{"compound": "PdC", "space_group": "#11", "method": "r2SCAN+rVV10", "remark": "the magnetic order is undecided", "total magnetic moment per atom [μB/atom]": 0.10}
{"compound": "ReN2", "space_group": "#14", "method": "GGA-PBEsol", "total magnetic moment per atom [μB/atom]": 0.00}
{"compound": "molybdenite (MoS2)", "space_group": "#194", "method": "rev-vdW-DF2", "total magnetic moment per atom [μB/atom]": 0.00}
{"compound": "antifluorite Rb2Te", "space_group": "Fm-3m", "method": "r2SCAN+rVV10", "total magnetic moment per atom [μB/atom]": 0.00}
{"compound": "CrNi2Ga2", "space_group": "#51", "method": "r²SCAN", "total magnetic moment per atom [μB/atom]": 0.00}
{"compound": "NaV4O8", "space_group": "I-4", "method": "r²SCAN", "total magnetic moment per atom [μB/atom]": 0.38}
{"compound": "Ni4Pd", "space_group": "I4/mmm", "method": "r2SCAN+rVV10", "total magnetic moment per atom [μB/atom]": 0.65}
{"compound": "YCoGaTe5", "space_group": "C2/m", "method": "r2SCAN+rVV10", "remark": "the magnetic order is undecided", "total magnetic moment per atom [μB/atom]": 0.03}